Simulation summary

| Crystal | Space group | Method | zz component of the Mg electric-field-gradient tensor in its principal axis system [×10²¹ V/m²] | η$_Q$(Mg) | Magnitude of e²qQ/h at the Mg site [MHz] | Frequency of the uppermost Mg NQR line [MHz] |
|---|---|---|---|---|---|---|
| orthorhombic MgCu$_3$Si$_2$ | Immm | r²SCAN | -0.68 | 0.44 | 3.25 | 0.943 |